First-principles data

orthorhombic ordered Sn0.5Si1.5GeC (space group Cmm2), external pressure of 5 GPa
functional: r2SCAN
DOS within ~0.2 eV of E_F: 0.190 states/eV per atom